Calculated properties

SiO2 on pseudomorphic Si0.75Ge0.25(001) with the in-plane lattice constant of Si, Si dangling bond (backed by two Si and one Ge, a model of the Pb1 centre) near the interface, 1.0 Å into the Si0.75Ge0.25 from interface 1, total charge 0, reaction: Si• + H2S → Si-SH + H by HISS + transition-state theory with a kT/h prefactor (remark: one path at one site in one model; the bonds that change differ from those named; an end point may not be fully relaxed; not checked against measurements) → log₁₀ of the forward reaction rate (s⁻¹) including zero-point energy at 125 °C -5.7, log₁₀ of the forward reaction rate (s⁻¹) including zero-point energy at 400 °C 2.1, log10 of the ZPE-corrected reverse rate constant in s⁻¹ at 125 °C 10.5, log10 of the ZPE-corrected reverse rate constant in s⁻¹ at 400 °C 11.7
a Si dangling bond (backed by three O) near the interface of SiO2 on the polar faces of 4H-SiC, 4.6 Å into the amorphous SiO2 from interface 1, the Si face, (0001), of 4H-SiC against SiO2, total charge 0, reaction: Si-H + H2S → Si-SH + H2 by RPBE + transition-state theory with a kT/h prefactor (remark: one path at one site in one model; an end point may not be fully relaxed; not checked against measurements) → log₁₀ of the forward reaction rate (s⁻¹) including zero-point energy at 125 °C -7.2, log₁₀ of the forward reaction rate (s⁻¹) including zero-point energy at 400 °C 1.3